Computed values

At the PBE+D3(BJ) level, orthorhombic Li2 Na1 S3 (space group Amm2) (remark: doubtful: it includes the strain energy of another functional's geometry) shows a mixing enthalpy with respect to P-62m NaS and P-62m LiS of 42.39 meV atom⁻¹.